DFT results

BaPd2As2 (space group No. 12) | PBE | density of states within about 0.4 eV of the Fermi level 0.486 states/eV per atom
ordered Ta0.5Nb0.5SSe (space group No. 156), periodic 2/2 multilayer | optB88-vdW (remark: doubtful) | density of states within about 0.4 eV of the Fermi level 0.676 states/eV per atom